Relaxed structures from a DFT study of interstitial Ag at the Te core of the Frank partial of interstitial type in CdTe (F-43m)

They can include metastable forms and reference structures, such as a clean host or a free molecule. Learned potentials proposed many of the starting structures, and made any amorphous part.

Carriers that the clean core traps (312 Cd and 312 Te atoms, charge +2, net moment 1.8 μB), relaxed in r2SCAN:
624
Lattice="24.1519 -24.6526 0.0031 23.9229 24.6526 -0.1369 0 0 18.5481" pbc="T T T"
Cd 33.57 0.405 -0.058
Cd 41.631 2.286 -0.077
Te 33.53 3.345 -0.072
Cd 28.014 4.239 -0.054
Cd 35.831 5.075 -0.056
Te 19.856 7.133 -0.054
Te 28.036 7.092 -0.083
Cd 22.58 8.004 -0.07
Cd 30.704 8.119 -0.11
Te 22.672 10.856 -0.088
Cd 25.364 11.786 -0.103
Cd 17.407 12.175 -0.067
Te 17.388 15.01 -0.092
Te 27.918 -15.61 -0.027
Cd 30.608 -14.754 -0.022
Te 14.686 -12.527 0.006
Te 30.625 -11.935 -0.025
Te 22.634 -11.827 -0.028
Cd 17.255 -11.256 -0.012
Cd 33.393 -11.337 -0.024
Cd 25.302 -10.846 -0.03
Te 33.357 -8.477 -0.027
Te 17.363 -8.413 -0.01
Cd 12.053 -8.165 0.017
Te 25.345 -8.006 -0.031
Cd 36.132 -7.955 -0.02
Cd 19.94 -7.163 -0.023
Cd 28.045 -7.102 -0.03
Te 12.225 -5.338 0.047
Cd 6.769 -5.11 0.01
Te 36.084 -5.056 0.015
Te 19.968 -4.303 -0.022
Te 28.113 -4.25 -0.028
Cd 30.846 -3.418 -0.022
Cd 22.643 -3.306 -0.027
Te 6.715 -2.289 -0.002
Te 30.873 -0.529 0.002
Te 22.619 -0.45 -0.032
Cd 17.051 0.313 -0.029
Cd 25.338 0.461 -0.025
Te 17.006 3.325 0.026
Te 25.3 3.312 -0.047
Cd 19.734 4.25 -0.028
Te 11.844 8.563 0.029
Cd 14.684 8.773 -0.023
Te 14.626 11.647 -0.039
Cd 11.811 5.804 0.299
Cd 37.744 1.971 1.074
Cd 40.564 -1.412 2.022
Te 8.058 1.556 2.006
Te 43.165 -2.374 2.126
Cd 13.666 -1.033 2.088
Cd 45.479 2.395 2.14
Te 40.249 -5.819 2.201
Cd 43.007 -5.187 2.178
Te 16.008 -4.684 2.236
Cd 8.062 -1.242 2.225
Te 40.329 1.369 2.23
Cd 5.357 2.397 2.179
Te 12.847 4.12 2.244
Cd 32.108 4.304 2.242
Te 37.371 4.484 2.236
Cd 39.931 5.759 2.155
Te 32.094 7.196 2.208
Cd 26.654 8.017 2.235
Cd 34.548 8.691 2.156
Te 26.725 10.865 2.215
Te 34.686 11.531 2.181
Cd 21.37 11.849 2.233
Cd 29.388 11.893 2.199
Te 21.415 14.688 2.209
Te 29.457 14.746 2.187
Cd 24.106 15.59 2.197
Cd 16.087 16.008 2.227
Cd 32.043 15.955 2.183
Te 24.113 18.426 2.175
Cd 26.765 19.408 2.177
Cd 24.141 23.223 2.152
Te 24.185 -23.26 2.275
Te 21.375 -19.449 2.297
Te 29.19 -19.444 2.272
Cd 24.004 -18.419 2.29
Te 16 -16.082 2.311
Te 31.913 -15.742 2.285
Te 23.954 -15.596 2.291
Cd 18.601 -14.907 2.298
Cd 26.613 -14.625 2.286
Te 34.679 -12.341 2.319
Te 18.654 -12.077 2.301
Cd 13.287 -11.752 2.327
Te 26.634 -11.797 2.29
Cd 21.267 -10.927 2.292
Cd 29.334 -10.918 2.291
Te 37.426 -9.042 2.293
Te 21.315 -8.081 2.292
Te 29.374 -8.079 2.29
Cd 15.948 -7.541 2.277
Cd 32.123 -7.34 2.288
Cd 23.984 -7.079 2.291
Te 8.227 -5.867 2.303
Te 32.166 -4.461 2.296
Te 24.035 -4.23 2.286
Cd 34.944 -3.795 2.346
Cd 18.563 -3.397 2.298
Cd 26.738 -3.311 2.292
Te 2.849 -2.406 2.315
Te 34.955 -0.817 2.322
Te 18.5 -0.512 2.297
Te 26.757 -0.457 2.291
Cd 29.474 0.449 2.318
Cd 21.204 0.47 2.283
Te 21.155 3.33 2.288
Te 29.426 3.309 2.267
Cd 23.891 4.223 2.275
Cd 15.637 4.59 2.268
Cd 7.686 6.102 2.277
Te 23.953 7.074 2.25
Te 15.828 7.511 2.283
Cd 18.583 8.211 2.265
Te 18.638 11.071 2.252
Cd 13.335 12.736 2.281
Te 13.429 -8.915 2.355
Cd 10.801 -4.605 2.362
Cd 10.527 9.484 2.379
Te 10.871 -1.768 2.462
Cd 37.131 -0.071 4.05
Te 39.113 -2.085 4.351
Cd 25.491 -22.237 4.55
Cd 38.908 -4.885 4.521
Cd 44.422 -1.428 4.454
Te 3.986 1.441 4.481
Te 44.255 1.379 4.464
Cd 8.959 2.363 4.535
Te 41.365 5.07 4.483
Cd 11.768 5.482 4.452
Te 35.961 7.917 4.472
Cd 30.704 8.12 4.527
Cd 38.491 9.282 4.493
Te 22.678 10.856 4.549
Te 30.759 10.988 4.517
Cd 25.37 11.792 4.534
Cd 33.291 12.326 4.502
Te 25.431 14.636 4.513
Te 17.372 14.987 4.547
Cd 28.092 15.636 4.505
Cd 20.122 15.676 4.526
Te 20.14 18.501 4.497
Te 28.112 18.478 4.485
Cd 22.822 19.397 4.495
Te 22.886 22.231 4.469
Te 25.289 -19.415 4.6
Cd 20.066 -18.524 4.621
Cd 27.929 -18.436 4.591
Te 19.997 -15.717 4.619
Te 27.914 -15.617 4.598
Cd 30.599 -14.755 4.585
Cd 22.629 -14.653 4.612
Te 14.698 -12.536 4.633
Te 30.624 -11.934 4.607
Te 22.632 -11.823 4.614
Cd 33.383 -11.302 4.634
Cd 17.254 -11.234 4.609
Cd 25.302 -10.845 4.611
Te 9.506 -9.487 4.645
Te 33.356 -8.453 4.615
Te 17.345 -8.39 4.595
Te 25.346 -8.005 4.611
Cd 36.136 -7.95 4.616
Cd 19.936 -7.177 4.609
Cd 28.047 -7.102 4.612
Cd 6.801 -5.079 4.599
Te 19.977 -4.317 4.597
Te 28.112 -4.25 4.613
Cd 14.692 -3.938 4.627
Cd 30.846 -3.421 4.614
Cd 22.648 -3.307 4.601
Te 6.835 -2.248 4.566
Cd 4.155 -1.377 4.604
Te 22.628 -0.452 4.594
Te 30.873 -0.531 4.641
Cd 17.101 0.413 4.623
Cd 33.57 0.405 4.579
Cd 25.345 0.461 4.606
Cd 41.612 2.286 4.581
Te 25.305 3.312 4.593
Te 33.53 3.345 4.564
Te 16.959 3.366 4.587
Cd 19.716 4.25 4.598
Cd 28.018 4.24 4.584
Cd 35.828 5.08 4.578
Te 8.96 5.169 4.601
Te 19.855 7.133 4.586
Te 28.037 7.093 4.552
Cd 22.581 8.003 4.571
Te 11.828 8.327 4.633
Cd 14.636 8.739 4.586
Te 14.591 11.61 4.601
Cd 17.374 12.149 4.566
Cd 12.03 -8.121 4.674
Te 12.139 -5.287 4.75
Te 36.087 -5.051 4.651
Te 14.581 -1.08 4.676
Te 11.702 1.763 4.936
Cd 11.558 -1.095 5.087
Cd 37.72 1.98 5.694
Cd 40.554 -1.413 6.666
Te 40.243 -5.821 6.838
Cd 43 -5.187 6.817
Te 43.155 -2.374 6.772
Te 7.658 1.395 6.798
Cd 45.538 2.384 6.764
Cd 39.927 5.768 6.795
Te 32.092 7.194 6.845
Cd 34.549 8.682 6.795
Te 34.687 11.521 6.818
Cd 29.387 11.892 6.836
Te 21.416 14.685 6.842
Te 29.45 14.744 6.826
Cd 24.108 15.589 6.83
Cd 32.028 15.967 6.821
Te 24.129 18.425 6.807
Cd 26.785 19.412 6.801
Cd 24.168 23.239 6.767
Te 24.256 -23.242 6.891
Te 21.383 -19.459 6.932
Te 29.193 -19.397 6.922
Cd 24.007 -18.423 6.916
Te 31.896 -15.701 6.916
Te 23.962 -15.6 6.926
Cd 18.594 -14.892 6.931
Cd 26.624 -14.635 6.923
Te 34.684 -12.384 6.93
Te 18.643 -12.062 6.932
Te 26.636 -11.805 6.927
Cd 21.261 -10.924 6.932
Cd 29.334 -10.927 6.927
Te 37.421 -9.045 6.93
Te 21.309 -8.078 6.931
Te 29.377 -8.086 6.929
Cd 15.977 -7.605 6.942
Cd 32.122 -7.333 6.936
Cd 23.979 -7.075 6.927
Te 16.093 -4.755 6.927
Te 32.168 -4.456 6.935
Te 24.026 -4.226 6.926
Cd 18.608 -3.383 6.916
Cd 26.731 -3.31 6.93
Te 2.879 -2.398 6.906
Te 18.544 -0.506 6.918
Te 26.75 -0.456 6.931
Cd 21.233 0.476 6.912
Te 40.297 1.365 6.877
Cd 5.056 2.448 6.878
Te 21.148 3.336 6.916
Te 29.426 3.307 6.905
Cd 23.884 4.225 6.908
Cd 32.108 4.303 6.88
Te 37.368 4.49 6.871
Cd 7.703 6.159 6.907
Te 23.957 7.075 6.888
Te 15.802 7.495 6.919
Cd 26.657 8.017 6.871
Cd 18.576 8.207 6.902
Cd 10.529 9.421 6.923
Te 26.724 10.865 6.853
Te 18.63 11.065 6.885
Cd 21.366 11.844 6.865
Cd 13.33 12.735 6.922
Cd 16.082 16.005 6.863
Te 15.995 -16.073 6.953
Cd 13.292 -11.775 6.95
Te 13.442 -8.94 6.968
Te 8.166 -5.856 6.95
Cd 34.947 -3.793 6.984
Cd 8.073 -1.415 6.953
Te 34.959 -0.813 6.96
Cd 29.469 0.447 6.955
Cd 15.897 4.541 6.978
Cd 10.694 -4.526 7.081
Te 12.967 4.725 7.105
Te 10.747 -1.756 7.601
Te 11.997 2.143 7.645
Cd 37.131 -0.07 8.693
Te 14.535 -0.915 8.816
Cd 9.2 2.528 8.803
Te 39.107 -2.091 8.994
Cd 44.443 -1.429 9.086
Te 44.274 1.379 9.08
Te 41.37 5.069 9.115
Te 35.962 7.914 9.112
Cd 38.486 9.291 9.137
Cd 33.291 12.326 9.135
Cd 28.079 15.624 9.145
Te 20.152 18.512 9.13
Te 28.08 18.463 9.133
Cd 22.836 19.406 9.122
Te 22.912 22.239 9.088
Te 25.276 -19.404 9.242
Cd 20.069 -18.521 9.249
Cd 27.917 -18.427 9.243
Te 19.995 -15.714 9.247
Te 27.918 -15.61 9.247
Cd 22.63 -14.658 9.243
Te 30.626 -11.935 9.249
Te 22.634 -11.827 9.246
Cd 33.393 -11.337 9.25
Cd 25.302 -10.846 9.244
Te 33.357 -8.477 9.247
Te 25.345 -8.006 9.244
Cd 28.045 -7.102 9.244
Cd 38.905 -4.892 9.161
Te 28.113 -4.25 9.246
Cd 14.671 -3.757 9.156
Cd 22.642 -3.306 9.247
Te 22.619 -0.45 9.242
Cd 17.051 0.313 9.245
Cd 33.57 0.406 9.215
Cd 25.338 0.461 9.249
Te 3.913 1.428 9.228
Cd 41.631 2.285 9.196
Te 25.3 3.312 9.227
Te 33.53 3.345 9.202
Cd 19.734 4.25 9.246
Cd 28.014 4.239 9.22
Cd 35.831 5.075 9.217
Te 9.041 5.267 9.217
Te 19.856 7.133 9.22
Te 28.036 7.092 9.191
Cd 22.58 8.004 9.204
Cd 30.704 8.119 9.165
Te 22.672 10.856 9.186
Te 30.76 10.987 9.154
Te 14.626 11.647 9.235
Cd 25.364 11.786 9.171
Cd 17.408 12.175 9.207
Te 25.42 14.63 9.152
Te 17.388 15.01 9.182
Cd 20.139 15.689 9.161
Cd 25.434 -22.224 9.25
Cd 30.609 -14.754 9.252
Te 14.686 -12.527 9.28
Cd 17.255 -11.256 9.262
Te 9.508 -9.488 9.27
Te 17.363 -8.413 9.264
Cd 12.053 -8.165 9.291
Cd 36.133 -7.955 9.254
Cd 19.94 -7.163 9.251
Te 12.225 -5.337 9.321
Cd 6.769 -5.11 9.284
Te 36.084 -5.056 9.289
Te 19.968 -4.303 9.252
Cd 30.846 -3.418 9.252
Te 6.715 -2.289 9.273
Cd 4.06 -1.391 9.259
Te 30.873 -0.529 9.277
Te 17.006 3.325 9.3
Te 11.844 8.564 9.303
Cd 14.683 8.773 9.251
Cd 11.811 5.804 9.574
Cd 37.745 1.97 10.35
Cd 40.565 -1.413 11.297
Te 8.058 1.556 11.28
Te 43.166 -2.374 11.4
Cd 13.664 -1.034 11.362
Cd 45.479 2.395 11.413
Cd 39.93 5.759 11.428
Cd 34.548 8.691 11.43
Te 24.113 18.426 11.449
Cd 24.141 23.223 11.426
Te 24.185 -23.26 11.549
Te 29.19 -19.443 11.545
Te 40.249 -5.819 11.476
Cd 43.008 -5.187 11.452
Te 16.008 -4.685 11.51
Cd 8.062 -1.242 11.499
Te 40.33 1.368 11.504
Cd 5.357 2.397 11.452
Te 29.426 3.309 11.541
Te 12.848 4.119 11.516
Cd 23.891 4.223 11.549
Cd 32.108 4.304 11.516
Te 37.371 4.483 11.51
Cd 15.637 4.59 11.543
Te 23.953 7.074 11.524
Te 32.094 7.196 11.482
Cd 26.654 8.017 11.509
Cd 18.583 8.211 11.539
Te 26.725 10.865 11.489
Te 18.638 11.071 11.526
Te 34.686 11.531 11.455
Cd 21.37 11.849 11.507
Cd 29.388 11.893 11.473
Te 21.415 14.688 11.483
Te 29.457 14.746 11.461
Cd 24.106 15.59 11.471
Cd 16.087 16.008 11.501
Cd 32.043 15.955 11.457
Cd 26.765 19.408 11.451
Te 21.375 -19.448 11.571
Cd 24.004 -18.418 11.564
Te 16 -16.082 11.585
Te 31.913 -15.742 11.56
Te 23.954 -15.596 11.565
Cd 18.601 -14.907 11.572
Cd 26.613 -14.625 11.56
Te 34.679 -12.341 11.593
Te 18.654 -12.077 11.575
Cd 13.287 -11.752 11.601
Te 26.634 -11.796 11.564
Cd 21.267 -10.927 11.566
Cd 29.334 -10.918 11.565
Te 37.426 -9.042 11.567
Te 13.429 -8.915 11.629
Te 21.315 -8.081 11.566
Te 29.375 -8.079 11.565
Cd 15.948 -7.541 11.551
Cd 32.123 -7.339 11.562
Cd 23.984 -7.079 11.565
Te 8.227 -5.866 11.577
Cd 10.801 -4.605 11.636
Te 32.167 -4.46 11.57
Te 24.035 -4.23 11.56
Cd 34.945 -3.794 11.62
Cd 18.563 -3.397 11.572
Cd 26.738 -3.311 11.566
Te 2.849 -2.406 11.589
Te 34.957 -0.815 11.596
Te 18.501 -0.512 11.571
Te 26.757 -0.457 11.565
Cd 29.474 0.449 11.592
Cd 21.204 0.47 11.557
Te 21.156 3.331 11.562
Cd 7.686 6.102 11.551
Te 15.828 7.511 11.557
Cd 13.335 12.736 11.555
Te 10.871 -1.767 11.739
Cd 10.527 9.484 11.653
Cd 37.13 -0.072 13.328
Te 39.113 -2.085 13.625
Cd 44.422 -1.428 13.729
Te 44.256 1.379 13.738
Cd 11.768 5.482 13.724
Te 35.961 7.917 13.745
Te 22.886 22.231 13.743
Cd 25.491 -22.237 13.824
Cd 38.908 -4.886 13.795
Te 6.834 -2.248 13.84
Te 3.986 1.441 13.755
Cd 8.959 2.364 13.808
Te 33.53 3.345 13.838
Te 41.365 5.07 13.757
Te 28.037 7.093 13.826
Cd 22.581 8.003 13.845
Cd 30.704 8.12 13.801
Cd 38.491 9.282 13.767
Te 22.678 10.856 13.823
Te 30.759 10.988 13.791
Cd 25.37 11.792 13.808
Cd 17.374 12.149 13.84
Cd 33.291 12.326 13.777
Te 25.431 14.636 13.787
Te 17.372 14.987 13.821
Cd 28.092 15.636 13.779
Cd 20.122 15.676 13.8
Te 20.14 18.501 13.771
Te 28.112 18.478 13.759
Cd 22.822 19.397 13.769
Te 25.289 -19.415 13.874
Cd 20.066 -18.524 13.895
Cd 27.929 -18.436 13.865
Te 19.997 -15.717 13.893
Te 27.914 -15.617 13.872
Cd 30.599 -14.755 13.859
Cd 22.629 -14.653 13.886
Te 14.698 -12.536 13.907
Te 30.624 -11.934 13.881
Te 22.632 -11.823 13.888
Cd 33.383 -11.302 13.908
Cd 17.254 -11.234 13.883
Cd 25.302 -10.845 13.885
Te 9.506 -9.487 13.919
Te 33.356 -8.453 13.889
Te 17.345 -8.39 13.869
Cd 12.03 -8.122 13.948
Te 25.346 -8.005 13.885
Cd 36.136 -7.95 13.889
Cd 19.936 -7.177 13.883
Cd 28.047 -7.102 13.886
Cd 6.801 -5.079 13.873
Te 36.087 -5.051 13.925
Te 19.977 -4.317 13.871
Te 28.112 -4.25 13.887
Cd 14.693 -3.938 13.901
Cd 30.846 -3.421 13.888
Cd 22.648 -3.307 13.875
Cd 4.155 -1.377 13.879
Te 14.581 -1.08 13.95
Te 22.628 -0.452 13.868
Te 30.873 -0.531 13.915
Cd 17.102 0.413 13.897
Cd 33.57 0.405 13.853
Cd 25.345 0.461 13.88
Cd 41.612 2.286 13.855
Te 25.305 3.312 13.867
Te 16.96 3.366 13.861
Cd 19.716 4.25 13.872
Cd 28.018 4.24 13.858
Cd 35.828 5.079 13.852
Te 8.96 5.169 13.874
Te 19.855 7.133 13.86
Te 11.828 8.327 13.906
Cd 14.636 8.739 13.86
Te 14.591 11.609 13.875
Te 12.139 -5.287 14.024
Te 11.701 1.763 14.21
Cd 11.561 -1.096 14.364
Cd 37.722 1.98 14.972
Cd 40.554 -1.413 15.941
Te 43.155 -2.374 16.046
Cd 45.538 2.384 16.038
Cd 24.168 23.239 16.041
Te 40.243 -5.821 16.112
Cd 43 -5.187 16.091
Te 7.659 1.395 16.072
Te 37.368 4.491 16.145
Cd 39.927 5.769 16.069
Te 32.092 7.194 16.119
Cd 26.657 8.017 16.145
Cd 34.549 8.682 16.069
Te 26.724 10.865 16.127
Te 34.687 11.521 16.092
Cd 21.366 11.844 16.139
Cd 29.387 11.892 16.11
Te 21.416 14.685 16.116
Te 29.45 14.744 16.101
Cd 24.108 15.589 16.104
Cd 16.082 16.005 16.137
Cd 32.027 15.967 16.095
Te 24.129 18.425 16.081
Cd 26.785 19.412 16.075
Te 24.256 -23.242 16.165
Te 21.382 -19.459 16.206
Te 29.193 -19.397 16.196
Cd 24.007 -18.423 16.19
Te 15.995 -16.072 16.227
Te 31.896 -15.701 16.19
Te 23.962 -15.6 16.2
Cd 18.594 -14.892 16.206
Cd 26.624 -14.636 16.197
Te 34.684 -12.384 16.204
Te 18.643 -12.062 16.206
Cd 13.292 -11.775 16.224
Te 26.635 -11.805 16.201
Cd 21.261 -10.924 16.206
Cd 29.334 -10.927 16.202
Te 37.421 -9.045 16.203
Te 13.442 -8.941 16.243
Te 21.309 -8.078 16.205
Te 29.376 -8.086 16.203
Cd 15.977 -7.605 16.216
Cd 32.122 -7.333 16.21
Cd 23.979 -7.075 16.201
Te 8.166 -5.856 16.224
Te 16.093 -4.755 16.201
Te 32.168 -4.457 16.209
Te 24.026 -4.226 16.2
Cd 18.608 -3.383 16.19
Cd 26.731 -3.31 16.204
Te 2.878 -2.398 16.181
Cd 8.073 -1.415 16.227
Te 34.959 -0.814 16.234
Te 18.544 -0.506 16.192
Te 26.75 -0.456 16.205
Cd 29.469 0.447 16.229
Cd 21.233 0.476 16.186
Te 40.299 1.366 16.151
Cd 5.056 2.448 16.152
Te 21.148 3.336 16.19
Te 29.426 3.307 16.179
Cd 23.884 4.225 16.182
Cd 32.108 4.303 16.154
Cd 7.703 6.159 16.181
Te 23.957 7.075 16.162
Te 15.802 7.496 16.193
Cd 18.577 8.207 16.177
Cd 10.53 9.421 16.196
Te 18.63 11.065 16.159
Cd 13.33 12.735 16.196
Cd 34.947 -3.794 16.258
Cd 15.898 4.541 16.252
Cd 10.694 -4.527 16.355
Te 12.968 4.727 16.378
Te 10.746 -1.758 16.877
Te 11.998 2.145 16.918
Cd 37.129 -0.068 17.968
Te 14.534 -0.915 18.089
Cd 9.199 2.528 18.077
Te 39.105 -2.09 18.268
Cd 38.905 -4.892 18.435
Cd 14.67 -3.757 18.43
Cd 44.443 -1.429 18.36
Te 44.275 1.379 18.354
Te 41.37 5.069 18.389
Te 35.962 7.914 18.386
Cd 38.486 9.291 18.411
Te 30.76 10.987 18.428
Cd 33.291 12.326 18.409
Te 25.42 14.63 18.426
Cd 28.079 15.624 18.419
Cd 20.139 15.689 18.435
Te 20.152 18.512 18.404
Te 28.08 18.463 18.407
Cd 22.836 19.406 18.396
Te 22.912 22.239 18.362
Cd 25.434 -22.224 18.524
Te 25.276 -19.404 18.516
Cd 20.07 -18.521 18.523
Cd 27.917 -18.427 18.517
Te 19.995 -15.714 18.521
Cd 22.63 -14.658 18.517
Te 9.508 -9.489 18.544
Cd 4.059 -1.39 18.533
Te 3.913 1.428 18.503
Te 9.041 5.267 18.491
